We ran SevenNet-0 (machine-learned potential) on rhombohedral ordered In0.5Al0.5S (R-3m) and found that its volume is 20.7 Å³ per atom.
We ran DFT (r2SCAN) on Al8AsP3Sb4 (C2) and found that its volume is 24.9 Å³ per atom.
When Ca2AuC (Cmcm) is calculated with DFT (r2SCAN), the volume is 21.1 Å³ per atom.
When orthorhombic Ru6In5P (Immm) is calculated with PET-OMat-S (machine-learned potential), the volume is 16.2 Å³ per atom.
When orthorhombic ordered Cu2Cd0.5Hg0.5SnSe2Te2 (Amm2) is calculated with DFT (PBEsol), the volume is 26.7 Å³ per atom.
We ran AM05 on hexagonal TaZrSe2 (P63/mmc) and found that its volume is 20.8 Å³ per atom.
When monoclinic ordered BeCl1.5I0.5 (Cm) is calculated with rev-vdW-DF2, the volume is 25.7 Å³ per atom.
We ran SevenNet-l3i5 (machine-learned potential) on orthorhombic La4RuAu3 (Pmm2) and found that its volume is 27.0 Å³ per atom.